cubic calcium hexafluorozirconate, compare: mixture | LDA | V_LDA: 18.49 Å³ per atom | LDA-calculated formation enthalpy ΔHf at 0 K: -4.028 eV per atom